| Compound | System | Method | Result |
|---|---|---|---|
| an intermediate of the gas-phase ligand exchange Ru(CH3)2Cl2 + Al(CH3)3 → Ru(CH3)3Cl + Al(CH3)2Cl | triplet, with both the old and the new bonds | ωB97X-D3(BJ) | interatomic distance R(Ru-Cl) for the bond cleaved during the reaction 2.65 Å; Ru–Cl Mayer BO (bond cleaved in the reaction) 0.39; interatomic distance R(Al-C) for the bond cleaved during the reaction 2.17 Å; Al–C Mayer BO (bond cleaved in the reaction) 0.48; ruthenium–carbon distance for the bond that the reaction forms 2.22 Å; Ru–C Mayer BO (bond made in the reaction) 0.63 |
| reactant-side complex along the gas-phase abstraction path from RuCl2(CO)3 + CH3 to RuCl(CO)3 + CH3Cl | doublet state | ωB97X-D3(BJ) | interatomic distance R(Ru-Cl) for the bond cleaved during the reaction 2.32 Å; Ru–Cl Mayer BO (bond cleaved in the reaction) 1.02; carbon–chlorine distance for the bond that the reaction forms 3.21 Å; C–Cl Mayer BO (bond made in the reaction) 0.00 |